Simulation summary

Crystal & Space group & Case & Theory & Remark & Result \\
\hline
Mo$_3$TaTi$_2$ & - & (110) thin film, around 9 angstroms thick, outermost titanium swapped out for tungsten & r2SCAN meta-GGA & - & work function 4.72 eV \\
LaYPd2 & P4/mmm & Pt substituting for Pd, 1 in 16 & r2SCAN meta-GGA & - & a-axis lattice constant 3.553 Å; unit-cell parameter c 7.272 Å; ⟨d$_{NN}$⟩ (dopant site, 13-fold coordination) 3.255 Å; relative change in mean atomic volume -0.030 % \\
monoclinic SeTe$_3$Zr$_2$ & Pm & - & r2SCAN+D3(BJ) & - & cell volume per atom 29.7 Å3/atom \\
CaPRu & - & (100) thin film, around 12 Å in thickness, indices relative to the ordered structure's axes & GGA-PBEsol & - & work function 3.21 eV \\
CrCo2 & Cmcm & (010) surface, 6.4 Å film & AM05 & doubtful: it includes the strain energy of another functional's geometry & E$_{surf}$ 3.76 J m-2 \\
kesterite copper zinc tin sulphide & - & neutral Sn vacancy (V$_\text{Sn}$), supercell size: 32 atoms & r2SCAN meta-GGA & - & average outward movement of the atoms coordinating the defect site -0.061 Å; maximum host-atom displacement 0.169 Å \\
monoclinic SbScSe$_3$ & P2$_1$/m & ultrathin sheet, 2 ML & HISS & - & calculated smallest valence-to-conduction band gap at the same k-point 1.856 eV \\
hexagonal Pt$_2$Si$_3$ & P6$_3$/mmc & Re replacing Si (Re$_\text{Si}$) (4-fold site), site fraction 1/18 & rMS-RPBEl & doubtful: it includes the strain energy of another functional's geometry & substitutional energy 3.02 eV \\
tetragonal BiCdK & P4/nmm & - & OFR2 & - & cell volume per atom 32.6 Å3/atom \\
tetragonal Co$_8$Pt & I4/mmm & neutral H interstitial (H$_\text{i}$), supercell size: 27 atoms & r2SCAN meta-GGA & - & maximum host-atom displacement 0.047 Å \\
tetragonal Fe$_4$Ge$_2$Hf (100) & P4$_2$/mnm & 3.5 Å slab & GGA-PBEsol & - & calculated electronic band gap 0.00 eV \\
Ge & P43212 & Sn substituting for Ge (site 1 of 2), 1 in 48 & MACE-MPA-0 (machine-learned potential) & - & substitutional energy 0.29 eV \\